According to r²SCAN, PdLi2S [No. 216] has a cell volume per atom of 13.2 Å³ per atom. According to HSE, Ni3Mg10O16 [No. 8] has a total magnetic moment per atom of 0.00 μ_B/atom. At the r²SCAN level, PdMgTeO6 [No. 149] shows a K0 of 132 GPa. At the r²SCAN level, a RuPdSbTe3(001) slab [No. 4] (slab: large) shows a r2SCAN-calculated adsorption energy E_ads for NH3 of -1.11 eV. At the r2SCAN+rVV10 level, Zr2AlBeTe2 [No. 38] shows a density of 5.94 g/cm3, a cohesive energy of the solid of 4.78 eV per atom and an electronic density of states at the Fermi level N(EF) of 0.409 per eV per atom. At the r²SCAN level, Pd17Se2 [No. 38] (remark: the magnetic order is undecided) shows a maximum local magnetic moment of 0.46 Bohr magnetons, a spontaneous magnetization of 0.17 T, an abs(P(EF)) of 59 % and an energy of the lowest non-ferromagnetic order relative to the ferromagnetic state of 0.0 meV per magnetic atom. At the HSE level, SiSbAs [Pbam] shows a calculated electronic band gap of 1.42 eV. At the r2SCANh level, Ag15Ge2P15N32 [No. 1] shows a total magnetic moment per atom of 0.00 μ_B/atom.